Calculated properties

formula; symmetry; case; theory; result
Zn2MgSrGe2; P-3m1, #164; (11-20) facet, 10.7 Å slab; HSE12s; density of states N(E) averaged over approximately E_F ± 0.2 eV 0.068 states/eV per atom
Ti10Ge3Si3; Amm2, #38; neutral v_Ti (next to 2 Ge, 3 Si and 10 Ti), calculated in a cell of 32 atoms; r2SCAN+SOC; density of states N(E) averaged over approximately E_F ± 0.4 eV 0.657 states/eV per atom